Q: What does HSE06 ΔSCF on r²SCAN+rVV10 geometries give for an F atom (in C2HF3O2; bonded to C; one of 3 alike) of reacted CF3COOH (inserted into a surface Si-Si bond) on H/Si(100)-(2×1) (1 ML, one H per dimer atom) (surface coverage 0.85 nm⁻²) (remark: other products may be lower)?
A: The F 1s BE (vs. E_vac of the adsorbate-free surface, one-point calibration to experiment) is 692.70 eV.

Task: estimate the r²SCAN ΔSCF on r²SCAN+rVV10 geometries result for an F atom (in C2F3O2; bonded to C; one of 3 alike) of the adsorbed product of the step OH* + CF3COOH → O2CCF3* + H2O on amorphous SiO2 with 4.1 OH groups/nm² (surface coverage 0.69 nm⁻²) (remark: its lab check passed, but had no case like this; one small patch, and a learned potential made the glass; the surface is metastable, as it has a lower form; the product may have lower forms).
Answer: F 1s BE (vs. E_vac of the adsorbate-free surface, one-point calibration to experiment) 694.03 eV

Q: What does r²SCAN ΔSCF on r²SCAN+rVV10 geometries give for an F atom (bonded to W; one of 4 alike) of intact adsorbed WF6 on bare monoclinic HfO2(-111) (coverage 0.76 per nm²) (remark: its lab check passed, but had no case like this; at best metastable, as a reacted form is lower)?
A: The F 1s BE (vs. E_vac of the adsorbate-free surface, one-point calibration to experiment) is 690.38 eV.

Task: estimate the r²SCAN ΔSCF on r²SCAN+rVV10 geometries result for an F atom (bonded to W; one of 6 alike) of intact adsorbed WF6 on amorphous Al2O3 with 7.2 OH groups/nm² (surface coverage 0.90 nm⁻²) (remark: its lab check passed, but had no case like this; one small patch, and a learned potential made the glass; the surface is metastable, as it has a lower form; a bond of the surface opens; less sure, as electrons probably drifted into a level that the hole pulls down).
Answer: F 1s BE (vs. E_vac of the adsorbate-free surface, one-point calibration to experiment) 690.94 eV

Q: What does PBEsol ΔSCF on r²SCAN+rVV10 geometries give for an F atom (bonded to 3 Mo of the surface; one of 3 alike) of reacted ClF3 (split into Cl (on Mo) and 3 × F (on Mo)) on bare Mo(110) (coverage 0.89 per nm²) (remark: its lab check passed, but had no case like this; other products may be lower)?
A: The BE(F 1s) relative to the Fermi edge with single-line experimental calibration is 684.72 eV.

Q: What does PBEsol ΔSCF on r²SCAN+rVV10 geometries give for an F atom (bonded to 3 Ru of the surface; one of 2 alike) of reacted NF3 (split into N (on Ru) and 3 × F (on Ru)) on adsorbate-free Ru(0001) (surface coverage 0.99 nm⁻²) (remark: its lab check passed, but had no case like this; other products may be lower)?
A: The BE(F 1s) relative to the Fermi edge with single-line experimental calibration is 683.28 eV.

Task: estimate the r²SCAN ΔSCF on r²SCAN+rVV10 geometries result for an F atom (bonded to Ti; one of 2 alike) of intact adsorbed TiF4 on β-Si3N4(0001) slab terminated by 6.0 NH2 and 6.0 NH per square nanometer of surface (surface coverage 0.67 nm⁻²) (remark: its lab check passed, but had no case like this).
Answer: F 1s BE (vs. E_vac of the adsorbate-free surface, one-point calibration to experiment) 688.76 eV

Task: estimate the PBEsol ΔSCF on r²SCAN+rVV10 geometries result for an F atom (in F3Si; bonded to Si; one of 2 alike) of reacted SiF4 (split into F3Si (on Ru) and F (on Al and Ru)) on clean RuAl(110) (surface coverage 1.00 nm⁻²) (remark: its lab check passed, but had no case like this; other products may be lower).
Answer: BE(F 1s) relative to the Fermi edge with single-line experimental calibration 685.22 eV

Task: estimate the r²SCAN ΔSCF on HSE06 geometries result for an added F atom (bonded to 1 Si at 1.59 Å; 1.8 Å into the amorphous SiO2 from the interface) at a regular Si-Si bond with added F (charge 0; spin moment 1 μB; 0.5 Å into the Si from the interface) in a stack of SiO2 on Si(001) (model 3) (remark: atoms' shifts narrowly missed their lab check; one small model of the interface; the mean of any spin-split line; the passivant doesn't stay bonded at the defect; the named bond stays whole, and another breaks).
Answer: XPS binding energy of F 1s from the silicon valence-band edge, calibrated to a single measured peak 686.44 eV

Q: What does HSE06 ΔSCF on r²SCAN+rVV10 geometries give for an F atom (bonded to 2 Zn of the surface) of reacted ClF3 (split into ClF2 (on In and O) and F (on Zn)) on bare, unpassivated amorphous InGaZnO4 (surface coverage 0.86 nm⁻²) (remark: its lab check passed, but had no case like this; one small patch, and a learned potential made the glass; other products may be lower)?
A: The F 1s BE (vs. E_vac of the adsorbate-free surface, one-point calibration to experiment) is 689.76 eV.